{"formula": "ordered Sn0.125Ge0.625Si0.25", "sg": "R3m", "case": "substitutional antimony impurity at the silicon site (next to 1 Si and 3 Sn), 12.5% Sb doping", "xc": "PBE", "lattice constant a [angstrom]": 4.135, "unit-cell edge length c [angstrom]": 40.53, "average distance from the impurity site to the 4 nearest atoms [angstrom]": 2.736, "volume change per atom [%]": 2.499}
{"formula": "Mg3TeO6", "sg": "R-3", "xc": "PBEsol", "lattice constant a [angstrom]": 8.618, "unit-cell edge length c [angstrom]": 10.37, "experiment": "a = 8.615, c = 10.315 Å (single crystal, X-ray diffraction)"}
{"formula": "Mo1 Se2 Ta1 Te2", "sg": "P1", "case": "substitutional chlorine impurity at the selenium site (site 3 of 4), on 1 of 8 sublattice sites", "xc": "PBE+D3(BJ)", "lattice constant a [angstrom]": 3.447, "unit-cell edge length b [angstrom]": 5.967, "unit-cell edge length c [angstrom]": 13.57, "average distance from the impurity site to the 3 nearest atoms [angstrom]": 2.516, "volume change per atom [%]": 0.000}
{"formula": "alpha-Al2O3", "sg": "R-3c", "xc": "PBE", "lattice constant a [angstrom]": 4.808, "unit-cell edge length c [angstrom]": 13.12, "experiment": "a = 4.759 Å (α (corundum))"}